According to RPBE-D3//r2SCAN+rVV10, benzene adsorbed on fluorinated monoclinic HfO2(-111), with 18.3 F per nm² (coverage 0.76 per nm², intact) (remark: not checked against measurements; the surface is metastable, as it has a lower form) has an electronic adsorption energy ΔE_ads, exothermic negative of -0.47 eV.
According to rev-vdW-DF2, CH3CHNCH3(ads) on Al3Sc(111) with Al/Sc termination (remark: this method missed its lab check) has an adsorbate binding energy (negative = attractive) of -1.78 eV and a formation energy referenced to gas-phase CH4, NH3 and H2 of 1.68 eV.
According to ωB97M-V//r2SCAN+rVV10, SiMe2Cl2 adsorbed on α-cristobalite SiO2(101) with 4.9 single silanols per nm² (coverage 0.61 per nm², intact) (remark: the same calculation in r2SCAN+rVV10 missed its lab check) has an electronic adsorption energy ΔE_ads, exothermic negative of -0.55 eV.
At the r2SCAN+rVV10//rev-vdW-DF2 level, CH3Cl adsorbed on Si-terminated NbSi2(10-12) (remark: the same calculation in rev-vdW-DF2 missed its lab check) shows an adsorbate binding energy (negative = attractive) of -0.47 eV and a formation energy referenced to gas-phase CH4, HCl and H2 of 0.48 eV.
At the optB88-vdW//rev-vdW-DF2 level, NH3 on the Mo/Si-terminated (110) surface of tetragonal MoSi2 (remark: the same calculation in rev-vdW-DF2 missed its lab check) shows an adsorbate binding energy (negative = attractive) of -1.19 eV.
According to RPBE, H2O adsorbed on bare Ti(0001) (coverage 0.84 per nm², intact) (remark: the same calculation in r2SCAN+rVV10 missed its lab check; the slab's magnetism is unchecked; at best metastable, as a reacted form is lower in r2SCAN+rVV10) has an electronic adsorption energy ΔE_ads, exothermic negative of -0.38 eV.
According to HSE06-D3//r2SCAN+rVV10, H2 on an unpassivated Si(100) wafer surface, p(2×2) with buckled dimers (coverage 0.85 per nm², intact) (remark: the same calculation in r2SCAN+rVV10 missed its lab check) has an electronic adsorption energy ΔE_ads, exothermic negative of -0.10 eV.
According to optB88-vdW//rev-vdW-DF2, adsorbed RuO3 on Ru(0001) with preadsorbed C at 3.9 atoms/nm² (1.02 nm² cell) (remark: the same calculation in rev-vdW-DF2 missed its lab check on clean surfaces; the layer rearranges into a higher form than its reference, and a lower one may exist; an adsorbed state may be short-lived; the search may have missed a lower arrangement of the layer) has an adsorbate binding energy (negative = attractive) of -3.86 eV and a change in adsorption energy relative to the clean surface (positive = weaker binding) of 1.02 eV.
According to rev-vdW-DF2//r2SCAN+rVV10, Si(OEt)4 adsorbed on bare α-Al2O3(0001) (coverage 0.73 per nm², intact) (remark: not checked against measurements) has an electronic adsorption energy ΔE_ads, exothermic negative of -2.15 eV.
At the r2SCAN+rVV10 level, N2O bound to hydroxylated monoclinic ZrO2(-111), areal density of bridging OH 4.5/nm² (coverage 0.75 per nm², intact) (remark: not checked against measurements) shows an electronic adsorption energy ΔE_ads, exothermic negative of -0.48 eV.
At the ωB97M-V//r2SCAN+rVV10 level, pyridine adsorbed on bare Ge(100), with buckled dimers (p(2×2)) (coverage 0.78 per nm², intact) (remark: the same calculation in r2SCAN+rVV10 missed its lab check) shows an electronic adsorption energy ΔE_ads, exothermic negative of -1.59 eV.
According to RPBE-D3//r2SCAN+rVV10, Hf(NMe2)4 adsorbed on bare amorphous InGaZnO4 (coverage 0.86 per nm², intact) (remark: not checked against measurements; partly dissociated, with a bond stretched by over 18%; one small patch, and a learned potential made the glass) has an electronic adsorption energy ΔE_ads, exothermic negative of -3.37 eV.
At the r2SCAN+rVV10 level, acetone adsorbed on bare Mo(110) (coverage 0.89 per nm², intact) (remark: this method missed its lab check) shows an electronic adsorption energy ΔE_ads, exothermic negative of -2.15 eV.
At the RPBE-D3//r2SCAN+rVV10 level, N2H4 adsorbate on a bare β-Ga2O3(010) slab (coverage 0.73 per nm², intact) (remark: the surface is metastable, as it has a lower form) shows an electronic adsorption energy ΔE_ads, exothermic negative of -2.70 eV.
According to r2SCAN+rVV10, HfI4 adsorbed on TiN(111) terminated by a NH monolayer that continues the N sublattice (coverage 1.08 per nm², intact) (remark: not checked against measurements; an idealized termination) has an electronic adsorption energy ΔE_ads, exothermic negative of -1.91 eV.
According to RPBE-D3//r2SCAN+rVV10, acetylacetone (enol) adsorbed on β-Si3N4(0001) with 6.0 NH2 and 6.0 NH per nm² (coverage 0.67 per nm², intact) (remark: not checked against measurements; at best metastable, as a reacted form is lower in r2SCAN+rVV10) has an electronic adsorption energy ΔE_ads, exothermic negative of -0.54 eV.
At the RPBE//rev-vdW-DF2 level, MoO2Br2 adsorbed on Si-terminated Mo3Si(110) (remark: the same calculation in rev-vdW-DF2 missed its lab check) shows an adsorbate binding energy (negative = attractive) of -1.33 eV and a ΔEf [Mo(s), HBr(g), H2O(g), H2(g) reference] of -2.21 eV.
According to RPBE//rev-vdW-DF2, NH3 adsorbed on Rh(111) precovered with 1.9 (EtCp) per nm² (1.57 nm² cell) (remark: the same calculation in rev-vdW-DF2 missed its lab check on clean surfaces) has an adsorbate binding energy (negative = attractive) of -0.04 eV.
According to RPBE//rev-vdW-DF2, Si3H8 on the Si-terminated IrSi(011) surface (axes b < a < c) (remark: the same calculation in rev-vdW-DF2 missed its lab check; some starts fell apart, so it may be short-lived) has an adsorbate binding energy (negative = attractive) of 0.42 eV and a formation energy ΔEf with respect to gaseous SiH4 and H2 of 0.62 eV.
At the r2SCAN+rVV10 level, SiMe2(NMe2)2 adsorbed on bare Cu2O(111) (coverage 0.81 per nm², intact) (remark: not checked against measurements; the surface is metastable, as it has a lower form) shows an electronic adsorption energy ΔE_ads, exothermic negative of -1.91 eV.
According to optB88-vdW//rev-vdW-DF2, (CH3)2NNH2(ads) on HfN(100) with Hf/N termination (remark: the same calculation in rev-vdW-DF2 missed its lab check; the program warned about an electronic state) has an adsorbate binding energy (negative = attractive) of -1.54 eV and a formation energy referenced to gas-phase CH4, NH3 and H2 of 1.84 eV.
At the rev-vdW-DF2 level, CH2NH adsorbed on Al-terminated θ-CuAl2(001) (remark: this method missed its lab check) shows an adsorbate binding energy (negative = attractive) of -2.54 eV and a formation energy referenced to gas-phase CH4, NH3 and H2 of -0.13 eV.
At the RPA@PBEsol//r2SCAN+rVV10 level, SiH4 on the rutile SnO2 (110) surface, bare (coverage 0.78 per nm², intact) (remark: not checked against measurements; depends on the slab's thickness; at best metastable, as a reacted form is lower in r2SCAN+rVV10) shows an electronic adsorption energy ΔE_ads, exothermic negative of -0.46 eV.
At the r2SCAN+rVV10 level, CF4 on the clean Ta-terminated (0001) surface of θ-TaN (coverage 1.12 per nm², intact) (remark: this method missed its lab check; the surface is metastable, as it has a lower form) shows an electronic adsorption energy ΔE_ads, exothermic negative of -0.20 eV.
According to HSE06-D3//r2SCAN+rVV10, In(NMe2)3 adsorbed on hydroxylated wurtzite ZnO(0001), with 5.6 bridging OH per nm² (coverage 0.92 per nm², intact) (remark: not checked against measurements; the slab has an unscreened polarization field; counts from the monomer, though the vapour can be largely dimers; a bond of the surface opens) has an electronic adsorption energy ΔE_ads, exothermic negative of -3.88 eV.
According to r2SCAN+rVV10, atomic O adsorbed on GaAs(100)-(2×2), ending in As dimers with one H each (coverage 0.78 per nm²) (remark: not checked against measurements; at best metastable, as a reacted form is lower in r2SCAN+rVV10; a bond of the surface opens) has an electronic adsorption energy ΔE_ads, exothermic negative of -4.82 eV and an adsorption energy referenced to half a gas-phase O2 molecule of -1.99 eV.
At the r2SCAN+rVV10 level, 2,4-pentanedione (enol form) adsorbed on the bare (110) surface of RuO2 (coverage 0.85 per nm², intact) (remark: this method missed its lab check; the slab's magnetism is unchecked; the slab's magnetism is probably much exaggerated; at best metastable, as a reacted form is lower in r2SCAN+rVV10) shows an electronic adsorption energy ΔE_ads, exothermic negative of -2.21 eV.
According to rev-vdW-DF2//r2SCAN+rVV10, OH(ads) on Si0.5Ge0.5(100)-(2×1)-Cl, with two Cl per dimer, one on each atom (coverage 0.82 per nm², intact) (remark: not checked against measurements; one random arrangement of the alloy; a bond of the surface opens) has an electronic adsorption energy ΔE_ads, exothermic negative of -3.17 eV.
At the r2SCAN+rVV10 level, Al(CH3)3 on a clean AlN(10-10) slab (coverage 1.08 per nm², intact) (remark: not checked against measurements; counts from the monomer, though the vapour can be largely dimers; at best metastable, as a reacted form is lower in r2SCAN+rVV10) shows an electronic adsorption energy ΔE_ads, exothermic negative of -3.02 eV.
At the vdW-DF2 level, benzotriazole adsorbed on bare Co(0001) (coverage 1.19 per nm², intact) (remark: the same calculation in r2SCAN+rVV10 missed its lab check) shows an electronic adsorption energy ΔE_ads, exothermic negative of -0.93 eV.
At the r2SCAN+rVV10//rev-vdW-DF2 level, the cyclo[CH2CH2CH2CH2CH2] surface species on copper (111) (remark: the same calculation in rev-vdW-DF2 missed its lab check) shows an adsorbate binding energy (negative = attractive) of -0.58 eV and a formation energy ΔEf with respect to gaseous CH4 and H2 of 3.35 eV.